Calculated properties

Calculations on HfSi5C6 [R3] with GGA-PBEsol yield a lowest optical phonon frequency at Γ (imaginary shown as negative) of 121.0 cm^-1, a direction-averaged optical dielectric constant of 8.750, a n∞ (orientational average) of 2.958 and a linear birefringence (e-ray index minus o-ray index) of 0.094.
With MACE-MPA-0 (machine-learned potential), we obtain for hexagonal TiMo3Ru4 [P-6m2, no. 187] a lowest optical phonon frequency at Γ (imaginary shown as negative) of 31.74 cm^-1.
Calculations on triclinic GaTeH [P-1, no. 2] with rVV10 yield a lowest optical phonon frequency at Γ (imaginary shown as negative) of 44.16 cm^-1.
Calculations on triclinic SnPbAuBr7 [P1, no. 1] with GGA-PBEsol yield a lowest optical phonon frequency at Γ (imaginary shown as negative) of 27.91 cm^-1.